When MnRu₂Si (Fm-3m) (in the unit cell of MnCo₂Si) is calculated with DFT (PBEsol), the net magnetization is 0.72 μB/atom. We ran DFT-LDA on NbVS3Te (P3m1) and found that its net magnetization is 0.04 μB/atom. When CuZn7O8 (Amm2) is calculated with r2SCAN meta-GGA, the net magnetization is 0.06 μB/atom. When RhCoNi₂ (C2/m) is calculated with DFT (PBEsol), the net magnetization is 0.94 μB/atom.